## Mg2BeSiB2C2 (P3m1), (01-12) surface
DFT-r2SCAN results
surface energy γ: 1.58 J m-2

## CdIn4P4Se (R3m), (11-23) surface
r2SCAN+rVV10 results
remark: may be polar
surface energy γ: 0.92 J m-2

## cesium stannate(11-1) surface (C2/m, no. 12)
DFT-r2SCAN results
surface energy γ: 0.22 J m-2

## CaSb$_{2}$S$_{4}$(101) surface (C2/m, no. 12)
r2SCAN+rVV10 results
surface energy γ: 0.26 J m-2